Simulation summary

r2SCAN+rVV10 gives Na2Sn2S3 (Cm) a bulk modulus divided by modulus of rigidity of 1.59, a longitudinal elastic wave velocity (v_l) of 3.63 km s⁻¹, a v_t of 2.12 km s⁻¹, a mean sound speed of 2.35 km s⁻¹, a Debye characteristic temperature of 239 K and a minimum lattice thermal conductivity of 0.51 W/mK.
r2SCAN+U predicts that RbCr3O8 (C2/m) has a bulk modulus divided by modulus of rigidity of 1.56, a longitudinal elastic wave velocity (v_l) of 4.24 km s⁻¹, a v_t of 2.50 km s⁻¹, a mean sound speed of 2.77 km s⁻¹, a Debye characteristic temperature of 330 K and a minimum lattice thermal conductivity of 0.82 W/mK.
r2SCAN+U predicts that Na2CoGeO4 (Pc) has a bulk modulus divided by modulus of rigidity of 2.83, a longitudinal elastic wave velocity (v_l) of 5.48 km s⁻¹, a v_t of 2.69 km s⁻¹, a mean sound speed of 3.02 km s⁻¹, a Debye characteristic temperature of 379 K and a minimum lattice thermal conductivity of 1.1 W/mK.
r2SCAN predicts that Y2Cu3Zn2 (C2/m) (remark: metallic, and in good metals electrons carry most of the heat) has a bulk modulus divided by modulus of rigidity of 3.08, a longitudinal elastic wave velocity (v_l) of 4.22 km s⁻¹, a v_t of 2.01 km s⁻¹, a mean sound speed of 2.26 km s⁻¹, a Debye characteristic temperature of 259 K and a minimum lattice thermal conductivity of 0.68 W/mK.